Computed values

Compound	Space group	Functional	Remark	Result
α-Zn3P2	P42/nmc	optB88-vdW//rev-vdW-DF2	not checked against measurements	formation free energy at 200 °C with harmonic phonons, referenced to solid Zn and black phosphorus -0.227 eV/atom; formation free energy at 300 °C with harmonic phonons, referenced to solid Zn and black phosphorus -0.230 eV/atom; formation free energy at 400 °C with harmonic phonons, referenced to solid Zn and black phosphorus -0.232 eV/atom
HfCl4	P2/c	RPBE//rev-vdW-DF2	not checked against measurements; has imaginary modes	ΔfG at T = 200 °C, harmonic, referenced to Hf(s) + Cl2(g) at p(Cl2) = 1 bar -1.457 eV/atom; ΔfG at T = 300 °C, harmonic, referenced to Hf(s) + Cl2(g) at p(Cl2) = 1 bar -1.397 eV/atom; ΔfG at T = 400 °C, harmonic, referenced to Hf(s) + Cl2(g) at p(Cl2) = 1 bar -1.338 eV/atom